Calculated properties

orthorhombic Ag$_{3}$PdF$_{6}$ (space group Fmmm) | r2SCAN meta-GGA | closest Pd–F contact distance 1.94 Å | closest Ag–F contact distance 2.15 Å
cubic La$_{12}$SnSi$_{6}$ (space group Im-3) | r2SCAN meta-GGA | shortest Si–Si bond length 2.34 Å | closest La–Si contact distance 2.99 Å | closest La–Sn contact distance 3.72 Å
orthorhombic MgCrBO$_{4}$ (space group Pnma) | r2SCAN+U | closest B–O contact distance 1.45 Å | closest Cr–O contact distance 1.95 Å | closest Mg–O contact distance 2.02 Å
FeZn (space group P4/mmm) | r2SCAN meta-GGA | shortest Fe–Fe bond length 2.54 Å | shortest Zn–Zn bond length 2.54 Å
tetragonal YMg$_{2}$SnN (space group P4/mmm) | r2SCAN meta-GGA | closest Mg–N contact distance 2.21 Å | closest Y–N contact distance 2.37 Å | closest Y–Sn contact distance 3.12 Å
orthorhombic HfZrNi (space group Fddd) | r2SCAN meta-GGA | shortest Ni–Ni bond length 2.57 Å | closest Hf–Ni contact distance 2.67 Å | closest Zr–Ni contact distance 2.80 Å
tetragonal Pt$_{2}$VGa (space group P4/mmm) | r2SCAN meta-GGA | closest Pt–Ga contact distance 2.68 Å | closest Pt–V contact distance 2.76 Å
monoclinic Cu$_{2}$C$_{5}$NH$_{4}$SBr (space group Pc) | r2SCAN meta-GGA | closest Cu–Br contact distance 2.39 Å
Ba5Ag4Zn (space group P4/mmm) | r2SCAN meta-GGA | closest Ba–Zn contact distance 3.52 Å | closest Ba–Ag contact distance 3.53 Å
rhombohedral Cu$_{3}$ScS$_{3}$ (space group R-3) | r2SCAN meta-GGA | closest Cu–S contact distance 2.29 Å | closest Sc–S contact distance 2.61 Å
rhombohedral Sc$_{4}$Co$_{2}$CuGa (space group R-3m) | r2SCAN meta-GGA | closest Sc–Cu contact distance 2.75 Å | closest Sc–Co contact distance 2.77 Å | closest Sc–Ga contact distance 2.81 Å
V3SI3Br4 (space group Cm) | r2SCAN+U+rVV10 | closest V–S contact distance 2.36 Å | closest V–Br contact distance 2.55 Å | closest V–I contact distance 2.74 Å
Ta7Ir (space group Pm-3) | r2SCAN meta-GGA | shortest Ta–Ta bond length 2.58 Å | closest Ta–Ir contact distance 2.90 Å
NiPd5Pt6 (space group Immm) | r2SCAN meta-GGA | closest Ni–Pt contact distance 2.70 Å | closest Pd–Pt contact distance 2.70 Å | shortest Pd–Pd bond length 2.73 Å
tetragonal Rb$_{2}$BiInTe$_{4}$ (space group I-42m) | r2SCAN+rVV10 | closest In–Te contact distance 2.84 Å | closest Bi–Te contact distance 3.04 Å | closest Rb–Te contact distance 3.69 Å
orthorhombic ZrTaB$_{2}$ (space group Amm2) | r2SCAN meta-GGA | shortest B–B bond length 1.86 Å | closest Ta–B contact distance 2.40 Å | closest Zr–B contact distance 2.50 Å